Computed values

rev-vdW-DF2 with spin-orbit coupling gives 6-layer MoS2 in AbA BcB AbA CaC BcB CaC stacking (site order: bottom to top, uppercase = anion) (remark: not checked against measurements) a layer 5 contribution to the CBM (layers counted from the bottom) of 42 % and a layer 6 contribution to the CBM (layers counted from the bottom) of 14 %.
r2SCAN+rVV10 gives a 6-layer stack of BN in Ab Bc Ca Ab Bc Ab stacking (site order: bottom to top, uppercase = anion) (remark: not checked against measurements) a layer 5 contribution to the CBM (layers counted from the bottom) of 41 % and a layer 6 contribution to the CBM (layers counted from the bottom) of 6 %.